[r2SCAN+rVV10] triclinic SbHCl₆ (P1̄, triclinic): nearest neighbours (H–Cl) = 1.56 Å, nearest neighbours (Sb–Cl) = 2.34 Å
[r2SCAN+rVV10] triclinic HfSe₄Br₂Cl₄ (P1̄, triclinic): nearest neighbours (Se–Se) = 2.30 Å, nearest neighbours (Hf–Cl) = 2.41 Å, nearest neighbours (Hf–Br) = 2.64 Å
[r2SCAN+rVV10] K3Pt2S4 (Cmcm): nearest neighbours (Pt–S) = 2.32 Å, nearest neighbours (K–S) = 3.16 Å
[r2SCAN+rVV10] tetragonal Y₅Sb₄P (I4/mmm, tetragonal): nearest neighbours (Y–P) = 2.82 Å, nearest neighbours (Y–Sb) = 3.01 Å
[r2SCAN+U] MgInMoO4 (Imma): nearest neighbours (Mg–O) = 2.00 Å, nearest neighbours (Mo–O) = 2.15 Å, nearest neighbours (In–O) = 2.17 Å
[r²SCAN] Mg5Pd4Ga (P4/mmm): nearest neighbours (Mg–Pd) = 2.72 Å, nearest neighbours (Mg–Ga) = 2.86 Å
[r²SCAN] monoclinic YAu₂Zn₃ (C2/m, monoclinic): nearest neighbours (Zn–Zn) = 2.53 Å, nearest neighbours (Au–Zn) = 2.59 Å, nearest neighbours (Y–Au) = 3.00 Å
[r²SCAN] orthorhombic Sc₇Zr (Pmm2, orthorhombic): nearest neighbours (Sc–Zr) = 3.19 Å, nearest neighbours (Sc–Sc) = 3.20 Å
[r2SCAN+U] monoclinic Na₂CeScCl₈ (P2/m, monoclinic): nearest neighbours (Sc–Cl) = 2.45 Å, nearest neighbours (Ce–Cl) = 2.70 Å, nearest neighbours (Na–Cl) = 2.75 Å
[r2SCAN+U] V2(SO4)3 (C2/c): nearest neighbours (S–O) = 1.42 Å, nearest neighbours (V–O) = 1.95 Å
[r2SCAN+rVV10] monoclinic RbGeBrF₂ (P2₁/m, monoclinic): nearest neighbours (Ge–F) = 1.83 Å, nearest neighbours (Ge–Br) = 2.59 Å, nearest neighbours (Rb–F) = 2.82 Å
[r2SCAN+rVV10] orthorhombic K₂LiTaSe₄ (Fddd, orthorhombic): nearest neighbours (Ta–Se) = 2.39 Å, nearest neighbours (Li–Se) = 2.56 Å, nearest neighbours (K–Se) = 3.46 Å
[r²SCAN] tetragonal Sr₂ZnGa₇ (P4̄m2, tetragonal): nearest neighbours (Ga–Ga) = 2.53 Å, nearest neighbours (Zn–Ga) = 2.61 Å, nearest neighbours (Sr–Ga) = 3.34 Å
[r2SCAN+U+rVV10] trigonal Rb₂AgCrCl₆ (P3̄m1, trigonal): nearest neighbours (Cr–Cl) = 2.38 Å, nearest neighbours (Ag–Cl) = 2.69 Å, nearest neighbours (Rb–Cl) = 3.45 Å
[r²SCAN] tetragonal La₂YAg (P4mm, tetragonal): nearest neighbours (Y–Ag) = 3.11 Å, nearest neighbours (La–Ag) = 3.36 Å, nearest neighbours (La–Y) = 3.68 Å
[r²SCAN] rhombohedral Ti₃Zn₄ (R3̄, rhombohedral): nearest neighbours (Ti–Zn) = 2.65 Å, nearest neighbours (Zn–Zn) = 2.66 Å